First-principles data

At the r²SCAN level, substitutional cadmium on the gallium site in Zr-Co-Ga compound Zr5Co2Ga in I4/mcm, #140 (on 1 of 4 sublattice sites) shows a lattice constant a of 7.209 angstrom, a unit-cell parameter c of 11.70 angstrom, a mean distance between the dopant and its 10 nearest neighbours of 3.045 angstrom and a relative change in mean atomic volume of 1.115 %.